Computed values

At the transition-state theory on RPBE with r2SCAN+rVV10's prefactor level, a single Ti adatom at a B step (with a triangular microfacet) of Ir(111) (remark: the same calculation in r2SCAN+rVV10 missed its lab check on barriers) shows a step-edge diffusion hop rate per path along the lower side of the step at 25 °C of 6.2e+06 s⁻¹, a step-edge diffusion hop rate per path along the lower side of the step at 100 °C of 8e+07 s⁻¹, a step-edge diffusion hop rate per path along the lower side of the step at 250 °C of 1.5e+09 s⁻¹ and a step-edge diffusion hop rate per path along the lower side of the step at 400 °C of 7.4e+09 s⁻¹.